## the reaction Mo(CH3C(O)CC(CH3)O)* → Mo* + CH3C(O)CC(CH3)O* on Mo(110)
RPBE//rev-vdW-DF2 results
activation barrier relative to the adsorbed reactant: 0.62 eV

## (111)-oriented CaF2 surface, reaction CaCl* + F* + HCl(g) → CaCl2* + HF(g) at a top Ca atom (originally bonded to 7 F), 1.52 nm² slab cell
RPBE//r2SCAN+rVV10 results
remark: not checked against measurements
reaction energy of the ligand's uptake: 0.10 eV

## amorphous sp²-bonded BN, reaction B-N + HF → B-F + H-N of one molecule with one B-N bond, at one 1.46 Å bond picked as typical, with the attacked B bonded to 3 N, and the leaving N to 3 B at angles of 121° and 129° to the bond, in the product
r2SCAN+rVV10 results
remark: the glass is a bond-switching model
distance between the attacked B and the leaving N: 2.31 angstrom
distance from the molecule-derived F to the attacked B site: 1.35 angstrom
separation of the migrating hydrogen from the molecule-derived fluorine: 2.04 angstrom
distance d(N–H) between the leaving and transferred atoms: 1.01 angstrom

## low-density a-InGaZnO4 (ρ = 4.75 g/cm³), O atom (bonded to 2 In, 1 Ga and 1 Zn; 2.91 Å from the defect) at an O vacancy (charge 0; the missing O was bonded to 3 In and 1 Ga; nearest metals In at 1.6 Å, In at 2.2 Å, In at 2.5 Å, Ga at 2.6 Å and Zn at 3.4 Å)
LAK on r2SCAN geometries results
remark: such values missed their lab check; a learned potential made the glass
¹⁷O C_Q: 0.93 MHz

## bare Ru(0001) versus amorphous SiO2 with 4.1 OH per nm², initial uptake of tricarbonyl(trimethylenemethane)ruthenium after the inhibitor C6H6 (100 Pa; a full layer wherever it stays), precursor at 10 Pa
transition-state theory on rev-vdW-DF2//r2SCAN+rVV10 (no better than guessing on published processes) results
remark: this method missed its lab check on sticking probabilities; first steps on ideal surfaces, not a film's selectivity; one patch of a glass that a learned potential made; the reference surface relaxed to a lower form; the slab has a lower form; this approach missed its lab check on selectivity; uptake on Ru(0001) is rough
base-10 logarithm of the uptake rate on Ru(0001) relative to SiO2 at 150 °C: -7.3

## reactant complex (RC) for the insertion reaction RhCl(CO)2 + SiCl2 → Rh(SiCl3)(CO)2 in the gas phase, spin-zero state
PBE0-D3(BJ)//ωB97X-D3(BJ) results
remark: not checked against measurements
enthalpy at 298 K with respect to the infinitely separated reactants: -142.8 kJ/mol

## amorphous In-Zn oxide (In:Zn = 1:1), O atom (neighbours Zn at 1.98 Å (which has 4 O), Zn at 2.00 Å (4 O), Zn at 2.06 Å (4 O), In at 2.17 Å (5 O); 2.73 Å from the defect) at an O vacancy (charge 0; the missing O was bonded to 3 In; nearest metals In at 1.8 Å, In at 1.9 Å, In at 2.7 Å, Zn at 3.0 Å and Zn at 3.3 Å)
r2SCAN with half a core hole results
remark: such values missed their lab check; a learned potential made the glass
defect-induced shift of the same atom's O K-edge onset: -0.24 eV
O K-edge XAS centroid shift vs. the same atom in the defect-free structure: -0.15 eV

## amorphous In-Zn oxide (In:Zn = 1:3), Zn atom (bonded to 4 O; 3.08 Å from the defect) at an O vacancy (charge 0; the missing O was bonded to 1 In and 3 Zn; nearest metals Zn at 1.4 Å, Zn at 1.8 Å, In at 2.0 Å, Zn at 2.5 Å and Zn at 3.1 Å)
HSE06 on r2SCAN geometries results
remark: such values missed their lab check; a learned potential made the glass; the structure isn't a minimum in HSE06
⁶⁷Zn quadrupolar coupling constant C_Q: 14.3 MHz